DFT results

1. Co2GaGe (Fm-3m), +4.5% biaxial strain in the (001) plane: LDA (remark: without LO-TO splitting) ω_max(Γ) 230 cm-1
2. Tl2MoNaF6 (Fm-3m, no. 225), -1% biaxial strain in the (111) plane: PBEsol (remark: without LO-TO splitting) ω_max(Γ) 529 cm-1
3. SnPd5 (R32, no. 155), on the lattice of Au5Sn: PBEsol (remark: without LO-TO splitting) ω_max(Γ) 132 cm-1
4. Hg2Mg2Ca (I4/mmm, no. 139): LDA (remark: without LO-TO splitting) ω_max(Γ) 314 cm-1
5. IrY (P63/mmc, no. 194): MACE-MPA-0 (machine-learned potential) (remark: without LO-TO splitting) ω_max(Γ) 157 cm-1
6. BiRb2OF5 (I4mm, no. 107): r2SCAN (remark: without LO-TO splitting) ω_max(Γ) 689 cm-1
7. Pt3RhCa2 (R-3m, no. 166), +6.75% shear strain between [1-100] and [0001]: PBEsol (remark: without LO-TO splitting) ω_max(Γ) 256 cm-1
8. PdHfGe (F-43m, no. 216), on the lattice of TiPdGe: PBEsol (remark: without LO-TO splitting) ω_max(Γ) 242 cm-1
9. Pd7Sn (Fm-3m): PBEsol (remark: without LO-TO splitting) ω_max(Γ) 228 cm-1
10. AlZnAgSc (F-43m, no. 216): LDA (remark: without LO-TO splitting) ω_max(Γ) 248 cm-1
11. In2CaO4 (Cmcm, no. 63), +1.5% biaxial strain in the (100) plane: PBEsol (remark: without LO-TO splitting) ω_max(Γ) 583 cm-1
12. Cs2PbF6 (P-3m1), at 1.5 GPa: PBEsol (remark: without LO-TO splitting) ω_max(Γ) 492 cm-1
13. Ge2STe (R3m, no. 160), at 6 GPa: rVV10 (remark: without LO-TO splitting) ω_max(Γ) 216 cm-1
14. V2Pd5Rh (I4/mmm): PBEsol (remark: without LO-TO splitting) ω_max(Γ) 261 cm-1
15. AlInSbBi (Pmm2, no. 25): r2SCAN (remark: without LO-TO splitting) ω_max(Γ) 297 cm-1
16. In7P2As2Sb3 (R3m, no. 160): PET-OMat-S (machine-learned potential) (remark: without LO-TO splitting) ω_max(Γ) 285 cm-1
17. CaCu2SiS4 (I-42m), +1.6% uniaxial strain along [100], other dimensions held: LDA (remark: without LO-TO splitting) ω_max(Γ) 514 cm-1
18. InZnAg (F-43m, no. 216): PBEsol (remark: without LO-TO splitting) ω_max(Γ) 155 cm-1
19. SnVGe2 (Pmc21), on the lattice of SnSiGe2: MACE-MPA-0 (machine-learned potential) (remark: without LO-TO splitting) ω_max(Γ) 202 cm-1
20. HgAgNaGeSSe3 (P1, no. 1), +1% biaxial strain in the (010) plane: PET-OMat-S (machine-learned potential) (remark: without LO-TO splitting) ω_max(Γ) 337 cm-1
21. AlGaTe3 (P21/m): rVV10 (remark: without LO-TO splitting) ω_max(Γ) 272 cm-1
22. Al4WTi3 (C2/m, no. 12): EAM (force field) (remark: without LO-TO splitting) ω_max(Γ) 297 cm-1
23. Nb2Li2Se3S (P3m1, no. 156), +1.5% uniaxial strain along [11-20]: HSE06 (remark: without LO-TO splitting) ω_max(Γ) 421 cm-1
24. Sn3SeS5 (R3, no. 146), -2.25% uniaxial strain along [11-20]: rVV10 (remark: without LO-TO splitting) ω_max(Γ) 310 cm-1